First-principles data

Crystal & Symmetry & Case & Method & PBE energy relative to the mixture of competing phases [meV per atom] \\
\hline
Ti2AlB2 & P-6m2 & compare: mixture & PBE against the same mixture & 8 \\
tetragonal sodium aluminum silicide (Na$_2$AlSi) & P4/nmm, #129 & compare: mixture & PBE against the same mixture & 23 \\
tetragonal hafnium palladium hydride (Hf$_2$PdH$_2$) & I4/mmm, #139 & compare: mixture & PBE against the same mixture & 33 \\